First-principles data

When TiTa2Nb2C4 in Cm is calculated with PBEsol, the density of states within about 0.4 eV of the Fermi level is 0.420 states/eV per atom and the energy of mixing from TiNb4C4 and TiTa4C4 in the I4/m structure is -2.113 meV/atom.
We ran rVV10 on the neutral point defect V_Sb (site 3 of 4) in SnGeSb4Te8 in Pm (28 atoms per supercell, pure elements as reference) and found that its defect formation energy is 1.2 eV.
We ran mBEEF on Pd2Ni2Zn3 in R-3m and found that its density of states within about 0.2 eV of the Fermi level is 0.490 states/eV per atom.
When a (100)-oriented LaPd6Te2 surface in I4mm (8.2 Å slab) is calculated with PBEsol, the calculated band gap is 0.0 eV.
We ran WC on NbMoPt4 in Pmmm (remark: doubtful: it includes the strain energy of another functional's geometry) and found that its energy of formation is -0.6 eV/atom.
When the neutral point defect V_Hf in cubic Laves phase HfCr2 (24-atom simulation cell) is calculated with r2SCAN, the mean outward shift of the defect site's first shell of neighbours is -0.006 Å and the largest shift of a host atom is 0.094 Å.
When the (110) facet of plutonium monotelluride (PuTe) in Fm-3m (8.7 Å slab) is calculated with LDA, the work function is 3.5 eV.
When the (001) surface of CdGa2GeO6 in C2/c (5.2 Å film) is calculated with PBEsol+D3(BJ), the ionization energy is 6.8 eV.
When the neutral point defect Se_i in Ta3CrSe8 in P-6m2 (36-atom simulation cell) is calculated with PBEsol (remark: not the ground state), the density of states within about 0.4 eV of the Fermi level is 0.625 states/eV per atom, the spin polarisation near the Fermi level is 13.28 %, the net spin moment of the cell is 6.522 μB and the largest spin moment on one atom is 2.840 μB.
We ran PET-MAD-S 1.6 (machine-learned potential) on TiGeSe4 in I41/a and found that its bulk modulus is 85 GPa.
We ran r2SCAN+rVV10 on the (11-20) surface of FePt2Au in R-3m (5.5 Å film) and found that its net moment is 1.0 μB/atom.
We ran LDA on the neutral point defect Mg_Zn in Mg2Cd2ZnTe5 in Cm (40 atoms per supercell, pure elements as reference) (remark: doubtful: it includes the strain energy of another functional's geometry) and found that its defect formation energy is -1.2 eV.
We ran MACE-MPA-0 (machine-learned potential) on Ta3NbRu4 in I4/mmm and found that its energy of formation is -0.3 eV/atom.
We ran optB88-vdW on the point defect As_Se in BaAg2SiSe2Te2 in C2 (1 of 8 replaced) (remark: doubtful: it includes the strain energy of another functional's geometry) and found that its substitution energy is 1.5 eV.
When Cs2KMoBr4Cl2 in I4/mmm is calculated with HSE06, the mean electron mass is 0.75 m_e.
We ran vdW-DF-cx on the point defect Te_Al in pseudobrookite-type aluminium titanate (1 of 12 replaced) and found that its net spin moment of the cell is 0.999 μB and its largest spin moment on one atom is 0.550 μB.
We ran PBEsol on Ag2HgSiS3Se in Cm and found that its bulk modulus is 58 GPa.
When the (100) surface of Cu2GeSe2Te in Imm2 (6.1 Å film) is calculated with r2SCAN, the work function is 5.3 eV.
When RbAu3Si in R3m is calculated with PBEsol, the volume is 23 Å³/atom.
We ran r2SCAN on AgCu8 in R-3 and found that its density of states within about 0.2 eV of the Fermi level is 0.288 states/eV per atom.
When a (100)-oriented Y2Mo2Ge2C surface in C2/m (13.7 Å slab) is calculated with LDA (remark: doubtful: it includes the strain energy of another functional's geometry), the surface energy is 2.6 J/m2.
We ran r2SCAN on a neutral Mn vacancy in MnPt5P in P4/mmm (28-atom cell, from the pure elements) and found that its defect formation energy is 3.1 eV.
We ran rMS-RPBEl on a neutral Pd vacancy in Mg5Pd in P4/mmm (24-atom cell) and found that its density of states within about 0.4 eV of the Fermi level is 0.378 states/eV per atom.
When the point defect P_Te in Cd3HgSe2Te2 in Amm2 (1 of 8 replaced) is calculated with PET-OMat-S (machine-learned potential), the substitution energy is 1.1 eV.